{"compound": "a-InGaZnO₄ (cooling rate 270 K/ps)", "system": "O atom (bonded to 3 Ga at 1.87 to 1.89 Å), quenched sample no. 5, free of defects", "method": "HSE06 on r2SCAN geometries", "remark": "such values missed their lab check; a learned potential made the glass", "quadrupole coupling C_Q of ¹⁷O [MHz]": 5.20}
{"compound": "amorphous In-Ga-Zn oxide (In:Ga:Zn = 2:2:1)", "system": "O atom (bonded to 3 In and 1 Ga; 2.94 Å from the defect) at interstitial H (charge -1; as H on metal; nearest metals Ga at 1.6 Å, In at 1.9 Å, Ga at 2.7 Å, Zn at 3.1 Å and Ga at 3.2 Å)", "method": "LAK on r2SCAN geometries", "remark": "such values missed their lab check; a learned potential made the glass; usually not the lowest form at this charge; the sign means little, as η is near 1", "quadrupole coupling C_Q of ¹⁷O [MHz]": 2.84}